Calculated properties

Formula; Symmetry; System; Method; Remark; Result
Cu; Fm3̄m, No. 225; periodically ordered alloy containing 1 Zr_Cu per 16 Cu lattice sites, neutral Fmmm Cu₁₅Zr cell, [110] uniaxial tensile loading, all other stresses relaxed to zero; RPBE; "not checked against measurements; earlier instabilities weren't tested"; "ideal tensile strength (first peak of the true stress) 3.02 GPa; engineering tensile strain at the peak stress 6.2 %; change in the ideal tensile strength from the pure host's -31.8 %"
BeO; P6₃mc, No. 186; wurtzite-type, stretched along [21̄1̄0] with transverse and shear stresses relaxed to zero; PBEsol; "the same calculation in r2SCAN missed its lab check; in r2SCAN an instability sets in before the peak"; ideal tensile strength (first peak of the true stress) 44.1 GPa
Mo; Im3̄m, No. 229; periodically ordered alloy containing 1 Zr_Mo per 16 Mo lattice sites, Mo₁₅Zr cell in Pm-3m, no net charge, uniaxial-stress tension in [100], other stress components zero; PBEsol; "not checked against measurements; earlier instabilities weren't tested"; "ideal tensile strength (first peak of the true stress) 27.7 GPa; engineering tensile strain at the peak stress 12.5 %; change in the ideal tensile strength from the pure host's -8.0 %"
Ru; P63/mmc; ordered alloy with Re on 1 of 16 Ru sites, neutral Ru15Re cell of symmetry P-6m2, in tension along [0001], other stresses relaxed; r2SCAN; "not checked against measurements; earlier instabilities weren't tested; the pure host has one before its peak"; "ideal tensile strength (first peak of the true stress) 45.2 GPa; engineering tensile strain at the peak stress 10.5 %"
Rh2Si; Pnma; Co2Si-type structure, axes b < a < c, in tension along [001], other stresses relaxed; PBEsol; the same calculation in r2SCAN missed its lab check; ideal tensile strength (first peak of the true stress) 13.4 GPa
ZrB₂; P6/mmm, No. 191; AlB₂ structure, under uniaxial tensile stress along [0001]; PBEsol; the same calculation in r2SCAN missed its lab check; ideal tensile strength (first peak of the true stress) 58.0 GPa
InP; F4̄3m, No. 216; periodically ordered alloy containing 1 Te_P per 8 P lattice sites, neutral In₈P₇Te supercell, space group F4̄3m, uniaxial tension along [111], all other stress components relaxed; r2SCAN; "not checked against measurements; earlier instabilities weren't tested"; "ideal tensile strength (first peak of the true stress) 9.76 GPa; engineering tensile strain at the peak stress 16.7 %; change in the ideal tensile strength from the pure host's -22.5 %"
WC; P6̄m2, No. 187; WC-type phase, preloaded to 2 GPa in hydrostatic tension, then stretched along [21̄1̄0], other stresses kept at their preload values, stress and strain measured from the preloaded state; PBEsol; not checked against measurements; "ideal tensile strength (first peak of the true stress) 65.5 GPa; engineering tensile strain at the peak stress 22.5 %"
NiAl; Pm-3m; under a constant hydrostatic tension of 2 GPa, in tension along [100], other stresses relaxed, stress and strain counted from the hydrostatic state; PBEsol; "not checked against measurements; in r2SCAN an instability sets in before the peak"; "ideal tensile strength (first peak of the true stress) 40.2 GPa; engineering tensile strain at the peak stress 57.5 %"